Calculated properties

Calculations on PaSe5 (space group Cmcm) with r²SCAN+rVV10 yield an ε1 at 633 nm of 8.8 and an absorptive part ε2 of the complex permittivity for 633 nm light of 4.8.

With r²SCAN+rVV10, we obtain for GeSiSe3 (space group P-31m, trigonal) an ε1 at 633 nm of 11 and an absorptive part ε2 of the complex permittivity for 633 nm light of 5.9.

Calculations on NbCrPt2 (space group P4/mmm) with r²SCAN yield an ε1 at 633 nm of 11 and an absorptive part ε2 of the complex permittivity for 633 nm light of 30.

Calculations on Ni6RhZn (space group P4/mmm, tetragonal) with r²SCAN yield an ε1 at 633 nm of -15 and an absorptive part ε2 of the complex permittivity for 633 nm light of 25.

Calculations on YPdPtAl (space group P-3m1, trigonal) with r²SCAN yield an ε1 at 633 nm of -5.8 and an absorptive part ε2 of the complex permittivity for 633 nm light of 9.0.

Calculations on YMgInAl (space group Pmmm) with r²SCAN yield an ε1 at 633 nm of 0.00 and an absorptive part ε2 of the complex permittivity for 633 nm light of 31.

With r²SCAN, we obtain for ScMgPdIn (space group F-43m) an ε1 at 633 nm of -4.2 and an absorptive part ε2 of the complex permittivity for 633 nm light of 7.6.

Calculations on Sc6As5Te (space group C2/m, monoclinic) with r²SCAN yield an ε1 at 633 nm of 11 and an absorptive part ε2 of the complex permittivity for 633 nm light of 11.

With r²SCAN, we obtain for Sc3Ag8 (space group C2/m, monoclinic) an ε1 at 633 nm of -2.5 and an absorptive part ε2 of the complex permittivity for 633 nm light of 15.

Calculations on MgVGe (space group P4/nmm, tetragonal) with r²SCAN yield an ε1 at 633 nm of 6.6 and an absorptive part ε2 of the complex permittivity for 633 nm light of 19.

Calculations on Zr3O (space group R-3c) with r²SCAN yield an ε1 at 633 nm of 3.8 and an absorptive part ε2 of the complex permittivity for 633 nm light of 22.

Calculations on PdCu2Zn6 (space group P-62m, hexagonal) with r²SCAN yield an ε1 at 633 nm of -14 and an absorptive part ε2 of the complex permittivity for 633 nm light of 14.